crystal	symmetry	system	functional	result
MgLa2Al	P4/mmm, #123	point defect Si_Al, 1 in 8	DFT-PBEsol	density of states within about 0.4 eV of the Fermi level 0.854 states/eV per atom
La2Ru3Fe	R-3m, #166	point defect La_Fe^0, 24-atom cell	optB86b-vdW	density of states within about 0.4 eV of the Fermi level 1.167 states/eV per atom; spin polarisation near the Fermi level -13.94 %; net spin moment of the cell 6.535 μB; largest spin moment on one atom 2.093 μB
PtCu3	Pm-3m	Y substituting for Pt, 1 in 8	vdW-DF2	density of states within about 0.4 eV of the Fermi level 0.371 states/eV per atom
BaZn2Ga6	P4/mmm	neutral H interstitial, 36-atom cell	DFT-HSE06	density of states within about 0.4 eV of the Fermi level 0.277 states/eV per atom